Computed values

hydroxylated monoclinic HfO2(001), with 7.6 bridging OH per nm², after replacing 7.6 OH per nm² by F, 1.05 nm² cell by r2SCAN+rVV10 -> no. of broken back bonds (whole cell) 0.0
aluminum (100) surface, bare before adsorption, with 6.3 × 10¹⁴ H atoms/cm² adsorbed, surface area of 1.27 nm² per cell by r2SCAN+rVV10 -> no. of broken back bonds (whole cell) 0.0
molybdenum (110) surface, bare before adsorption, with 7.2 × 10¹⁴ Cl atoms/cm² adsorbed, surface area of 0.84 nm² per cell by r2SCAN+rVV10 -> no. of broken back bonds (whole cell) 0.0
Si(100)-p(2×2) + 3.4 H/nm², adsorbed on the bare buckled-dimer surface, surface area of 1.18 nm² per cell by r2SCAN+rVV10 -> no. of broken back bonds (whole cell) 0.0
Si0.5Ge0.5(100), with OH on each dimer's Si and H on its Ge, on alternate sides of the row, after replacing 3.3 OH per nm² by Cl, 1.23 nm² cell by r2SCAN+rVV10 (remark: one random arrangement of the alloy) -> no. of broken back bonds (whole cell) 0.0
reconstructed clean β-Ga2O3(010) surface after adsorption of 20.4 H/nm², surface area of 1.37 nm² per cell by r2SCAN+rVV10 (remark: a rebuilt layer, which a real surface needn't reach) -> no. of broken back bonds (whole cell) 22
a rearranged form of bare β-Si3N4(0001), after replacing 2 N by 3 O at 1.3 places per nm², 1.50 nm² cell by r2SCAN+rVV10 (remark: a rebuilt layer, which a real surface needn't reach) -> no. of broken back bonds (whole cell) 3
initially bare cubic TaN(100), after adsorbing 20.8 F per nm², 0.77 nm² cell by r2SCAN+rVV10 (remark: a rebuilt layer, which a real surface needn't reach; r2SCAN+rVV10's magnetism here may be an artefact; the slab may be too thin; the starting surface has a lower form) -> no. of broken back bonds (whole cell) 20
iridium (111) surface, bare before adsorption, with 3.9 × 10¹⁴ F atoms/cm² adsorbed, surface area of 0.76 nm² per cell by r2SCAN+rVV10 -> no. of broken back bonds (whole cell) 0.0
Ge(100)-p(2×2) + 1.6 Br/nm², adsorbed on the bare buckled-dimer surface, surface area of 1.28 nm² per cell by r2SCAN+rVV10 -> no. of broken back bonds (whole cell) 0.0
initially bare bixbyite In2O3(111), after adsorbing 1.7 HF per nm², 1.78 nm² cell by r2SCAN+rVV10 -> no. of broken back bonds (whole cell) 0.0
initially bare Cu(110), after adsorbing 8.4 H per nm², 0.72 nm² cell by r2SCAN+rVV10 -> no. of broken back bonds (whole cell) 0.0
AlN(10-10), with one OH on each top Al and one H on each top N, after replacing 2.2 OH per nm² by Cl, surface area of 0.93 nm² per cell by r2SCAN+rVV10 (remark: the starting surface has a lower form) -> no. of broken back bonds (whole cell) 0.0
rearranged form of α-cristobalite SiO2(101) with NH2, after replacing 3.7 NH2 per nm² by Cl, surface area of 1.63 nm² per cell by r2SCAN+rVV10 (remark: the surface is metastable, as it has a lower form) -> no. of broken back bonds (whole cell) 0.0
originally adsorbate-free amorphous Al2O3 following an uptake of 14.4 HF per nm², surface area of 1.11 nm² per cell by r2SCAN+rVV10 (remark: a rebuilt layer, which a real surface needn't reach; one patch of a glass that a learned potential made; the slab may be too thin) -> no. of broken back bonds (whole cell) 18
ruthenium (0001) surface, bare before adsorption, with 7.9 × 10¹⁴ F atoms/cm² adsorbed, surface area of 0.76 nm² per cell by r2SCAN+rVV10 -> no. of broken back bonds (whole cell) 0.0
4H-SiC(0001), with one H on each top Si atom, after adsorbing 4.1 H per nm², surface area of 0.98 nm² per cell by r2SCAN+rVV10 (remark: a rebuilt layer, which a real surface needn't reach; on the hexagonally stacked one of this polytype's two terraces) -> no. of broken back bonds (whole cell) 5
hydroxylated monoclinic ZrO2(-111), with 4.5 bridging OH per nm², after replacing 3.0 OH per nm² by Br, surface area of 1.33 nm² per cell by r2SCAN+rVV10 -> no. of broken back bonds (whole cell) 0.0
hydroxylated anatase TiO2(001) [4.7 terminal OH nm⁻², 4.7 OH nm⁻² → F], surface area of 1.28 nm² per cell by r2SCAN+rVV10 -> no. of broken back bonds (whole cell) 0.0
initially bare NiAl(110), after adsorbing 1.1 F per nm², 0.92 nm² cell by r2SCAN+rVV10 -> no. of broken back bonds (whole cell) 0.0